DFT results

Calculations on an O atom (bonded to 2 In, 1 Ga and 1 Zn; 2.59 Å from the defect) at an O vacancy holding two H (charge 0; as two H on metals; the missing O was bonded to 2 In and 2 Zn; nearest metals In at 1.9 Å, In at 2.2 Å, Zn at 2.3 Å, Zn at 2.3 Å and Ga at 3.4 Å) in amorphous InGaZnO4 of low density (5.24 g/cm³) with HSE06 on r2SCAN geometries (remark: such values missed their lab check; a learned potential made the glass) yield a ¹⁷O quadrupolar coupling constant C_Q of 2.23 MHz.
With HSE06 on r2SCAN geometries, we obtain for an O atom (bonded to 3 Ga at 1.81 to 2.01 Å) in amorphous GaZnO_x (Ga/Zn = 5/1) (defect-free, melt-quenched sample 1) (remark: such values missed their lab check; a learned potential made the glass) a ¹⁷O quadrupolar coupling constant C_Q of 5.93 MHz.
Calculations on an O atom (bonded to 2 In and 1 Zn; to 3 In and 1 Zn without the defect; 3.51 Å from the defect) at interstitial H (charge -1; as a hydroxyl; nearest metals In at 2.4 Å, In at 2.5 Å, In at 2.6 Å, In at 2.7 Å and In at 2.9 Å) in a-In–Ga–Zn–O with cation ratio In:Ga:Zn = 10:1:1 with r2SCAN (remark: such values missed their lab check; a learned potential made the glass; the structure isn't a minimum in HSE06; it may ionize in a larger cell; metals trap two of the electrons, and in HSE06 such forms are almost never as stable as charge +1; includes a lasting rearrangement of the glass) yield a ¹⁷O quadrupolar coupling constant C_Q of 4.87 MHz and a quadrupolar asymmetry of 0.09.
With r2SCAN, we obtain for an O atom (bonded to 2 Ga and 1 Zn; 3.82 Å from the defect) at interstitial H (charge +1; as a hydroxyl; nearest metals Zn at 2.5 Å, In at 2.6 Å, Ga at 2.7 Å, In at 2.8 Å and Zn at 2.9 Å) in a-In–Ga–Zn–O with cation ratio In:Ga:Zn = 1:1:4 (remark: such values missed their lab check; a learned potential made the glass) a ¹⁷O quadrupolar coupling constant C_Q of -4.59 MHz and a quadrupolar asymmetry of 0.32.
Calculations on an O atom (bonded to 2 In and 1 Ga; 3.35 Å from the defect) at an O vacancy holding one H (charge -1; as H on metal; the missing O was bonded to 3 In and 1 Ga; nearest metals In at 1.7 Å, Ga at 2.2 Å, In at 2.2 Å, Ga at 2.5 Å and Ga at 3.5 Å) in amorphous InGaO_x (In/Ga = 2/1) with LAK on r2SCAN geometries (remark: such values missed their lab check; a learned potential made the glass; metals trap two of the electrons, and in HSE06 such forms are almost never as stable as charge +1) yield a ¹⁷O quadrupolar coupling constant C_Q of 4.30 MHz.
With r2SCAN with semicore states, we obtain for an O atom (bonded to 2 Ga and 1 Zn at 1.83 to 2.09 Å) in a-In–Ga–Zn–O with cation ratio In:Ga:Zn = 1:2:1 (defect-free, melt-quenched sample 2) (remark: such values missed their lab check; a learned potential made the glass) a ¹⁷O quadrupolar coupling constant C_Q of 4.07 MHz.
Calculations on an O atom (bonded to 1 In, 1 Ga and 1 Zn; 3.51 Å from the defect) at interstitial H (charge -1; as H on metal; nearest metals In at 1.8 Å, In at 2.1 Å, Ga at 3.3 Å, Zn at 3.4 Å and In at 3.6 Å) in a-In–Ga–Zn–O with cation ratio In:Ga:Zn = 2:2:1 with HSE06 on r2SCAN geometries (remark: such values missed their lab check; a learned potential made the glass; usually not the lowest form at this charge) yield a ¹⁷O quadrupolar coupling constant C_Q of 5.98 MHz.
Calculations on an O atom (bonded to 1 Ga and 3 Zn; 3.47 Å from the defect) at an O vacancy (charge +2; the missing O was bonded to 2 Ga and 2 Zn; nearest metals Ga at 2.5 Å, Zn at 2.6 Å, Zn at 3.0 Å, Ga at 3.1 Å and Zn at 3.1 Å) in amorphous GaZnO_x (Ga/Zn = 1/1) with LAK on r2SCAN geometries (remark: such values missed their lab check; a learned potential made the glass) yield a ¹⁷O quadrupolar coupling constant C_Q of 2.09 MHz.